| Compound | Symmetry | System | Method | Remark | Result |
|---|---|---|---|---|---|
| delafossite PdCoO2 | R-3m | Cd substituting for Co, 1 in 7 | r2SCAN | doubtful | near-Fermi-level density of states (DOS, window half-width ≈ 0.4 eV) 0.380 states/eV per atom |
| Y4GeBi2Te | No. 10 | iodine replacing tellurium, 1 of 4 replaced | optB88-vdW | - | near-Fermi-level density of states (DOS, window half-width ≈ 0.4 eV) 0.241 states/eV per atom |
| In4Pt16CeLa3 | No. 215 | - | HSE06 | - | near-Fermi-level density of states (DOS, window half-width ≈ 0.4 eV) 0.469 states/eV per atom |
| α-AuTi | - | molybdenum replacing gold, 1 of 16 replaced | r²SCAN+SOC | - | near-Fermi-level density of states (DOS, window half-width ≈ 0.4 eV) 0.633 states/eV per atom |
| Sc5Si3 | No. 193 | - | r²SCAN+SOC | - | near-Fermi-level density of states (DOS, window half-width ≈ 0.4 eV) 0.604 states/eV per atom |
| PtV3S7Te | No. 160 | - | LAK | - | near-Fermi-level density of states (DOS, window half-width ≈ 0.4 eV) 0.425 states/eV per atom; spin polarisation of the electronic states near the Fermi level 53.35 %; maximum local spin moment 1.318 Bohr magnetons |
| AgLa3Mg2 | No. 12 | hafnium replacing lanthanum (next to 4 Ag, 6 La and 4 Mg), 1 of 12 replaced | HISS | - | near-Fermi-level density of states (DOS, window half-width ≈ 0.4 eV) 0.826 states/eV per atom |
| Ga2Cu6CdMg3 | No. 156 | - | PBEsol | - | near-Fermi-level density of states (DOS, window half-width ≈ 0.4 eV) 0.236 states/eV per atom; formation energy referenced to the P63/mmc phases of Mg2Cu3Ga and Cd2Cu3Ga -9.654 meV per atom |
| SnRh3 | No. 221 | - | PBEsol | - | near-Fermi-level density of states (DOS, window half-width ≈ 0.4 eV) 1.091 states/eV per atom |
| Ag5IrCa6 | No. 12 | - | HSE06 | - | near-Fermi-level density of states (DOS, window half-width ≈ 0.4 eV) 0.456 states/eV per atom |
| V2Hf2C3N | No. 47 | neutral interstitial hydrogen, 32 atoms per supercell | vdW-DF-cx | - | near-Fermi-level density of states (DOS, window half-width ≈ 0.4 eV) 0.485 states/eV per atom |
| La2RuNi3Si4 | P-4m2 | - | r²SCAN+rVV10 | - | near-Fermi-level density of states (DOS, window half-width ≈ 0.4 eV) 0.447 states/eV per atom |
| Ni4AgCu4Sn3 | Cm | Bi substituting for Sn (next to 2 Ag, 6 Cu and 4 Ni), 1 in 9 | r2SCAN | - | near-Fermi-level density of states (DOS, window half-width ≈ 0.4 eV) 0.474 states/eV per atom |
| CeRu2P2 | I4/mmm | - | HSE06 | - | near-Fermi-level density of states (DOS, window half-width ≈ 0.4 eV) 0.366 states/eV per atom |
| Al4Rh6WMo | No. 139 | - | r²SCAN+SOC | - | near-Fermi-level density of states (DOS, window half-width ≈ 0.4 eV) 0.379 states/eV per atom |
| HfY4N5 | No. 87 | - | r2SCAN | - | near-Fermi-level density of states (DOS, window half-width ≈ 0.4 eV) 0.136 states/eV per atom |